Calculated properties

| Compound | Space group | Case | Theory | Remark | Result |
|---|---|---|---|---|---|
| Sr2PtZn | P21/m | - | DFT-PBEsol | without LO-TO splitting | ω_max(Γ) 171 1/cm |
| MgIn2HfO6 | R3 | Si substituting for In (site 1 of 2), 1 in 8 | hybrid DFT (HSE06) | doubtful: it includes the strain energy of another functional's geometry | substitution energy E_sub -0.25 eV |
| Pt₄SbSrZn | #2 | neutral missing Pt atom (VPt) (site 3 of 4), 42-atom cell, from the pure elements | SOGGA | doubtful: it includes the strain energy of another functional's geometry | defect formation enthalpy ΔHf 2.36 eV |
| C14 TiZn₂ (101̄0) | #194 | 8.6 Å film | hybrid DFT (HSE06) | - | density of states within about 0.2 eV of the Fermi energy 0.353 states/eV per atom; DOS spin polarization near EF 9.85 %; maximum spin magnetic moment on a single atom 1.233 μ_B |
| BaPdSb₂Zn (110) | #129 | 4.8 Å film | PET-MAD-S 1.6 (machine-learned potential) | - | surface formation energy 0.62 J/m² |
| Pd₇Pt₃ (100) | #12 | 20.6 Å film | DFT (r2SCAN) | - | E_vac − EF 5.02 eV |
| Ir₃PtSi₄Zr₂ | #115 | neutral Ir-on-Zr antisite (IrZr), 40-atom cell | AM05 | - | density of states within about 0.4 eV of the Fermi energy 0.429 states/eV per atom |
| Cr2Rh3Zn | P4/mmm | (110) surface, 6.3 Å film | hybrid DFT (HSE06) | - | density of states within about 0.2 eV of the Fermi energy 0.314 states/eV per atom; DOS spin polarization near EF 44.35 %; maximum spin magnetic moment on a single atom 3.571 μ_B |
| MnTi₂V₂ | #139 | - | HISS | - | theoretical VBM–CBM gap 0.00 eV |
| H₃LiS₂ | #12 | - | HSE06+BSE | - | Eb (lowest direct exciton) 0.990 eV; spectral position of the lowest-energy bright exciton 4.288 eV; index of refraction at 589 nm (excitons included) 1.994 |
| Cu₂F₆La (010) | #12 | 8.1 Å film | DFT (r2SCAN) | - | surface formation energy 0.44 J/m² |
| zircon-type scandium arsenate | #141 | - | rSCAN | - | E_form -2.45 eV atom⁻¹ |
| InLaZn | #186 | Ag atom occupying an In lattice site (AgIn), 1 in 8 | vdW-DF2 | - | density of states within about 0.4 eV of the Fermi energy 0.581 states/eV per atom |
| Al₂As₅Ga₂In | #8 | - | DFT (r2SCAN) | - | E_form -0.14 eV atom⁻¹ |
| 4Hb-tantalum(IV) sulfide | - | Ni atom occupying a Ta lattice site (NiTa) (site 1 of 2), 25% Ni | hybrid DFT (HSE06) | - | total spin moment ms of the cell 0.828 μ_B; maximum spin magnetic moment on a single atom 0.284 μ_B |
| P₂SSbSc₄ | #65 | - | PET-MAD-S 1.6 (machine-learned potential) | - | bulk modulus B 85 GPa |